{"formula": "cubic Laves phase SrAl2", "xc": "GGA-PBEsol", "isotropic Poisson ratio (VRH)": 0.193, "longitudinal acoustic velocity (polycrystalline average) [km/s]": 5.544, "polycrystalline transverse sound velocity [km/s]": 3.419, "Debye temperature (elastic) [K]": 394.8}